DFT results

RuAl3 (P63/mmc); HSE06; mean density of states in a window of roughly ±0.2 eV centred on EF: 0.203 states/eV per atom
Rh2RuAl4 (R3m), +1% biaxial strain in the (0001) plane; HISS (remark: doubtful: the average over energy may be far from the value at the Fermi level itself, and can even change the other way); mean density of states in a window of roughly ±0.2 eV centred on EF: 0.444 states/eV per atom